Computed values

Task: estimate the r2SCAN result for Sc4N in P-3m1.
Answer: net magnetic moment μ 0.2 Bohr magnetons per atom

Q: What does r2SCAN give for monoclinic NbCo$_2$Te$_6$ in C2/m?
A: The net magnetic moment μ is 0.0 Bohr magnetons per atom.

Task: estimate the r2SCAN result for NiFe2O4 in Imma.
Answer: net magnetic moment μ 0.3 Bohr magnetons per atom
When NiFe2O4 (inverse spinel, Fd-3m) is measured, the saturation moment per atom is 0.343 μB (0 K).

Q: What does r2SCAN give for trigonal Ir$_3$Ca in P3m1?
A: The net magnetic moment μ is 0.0 Bohr magnetons per atom.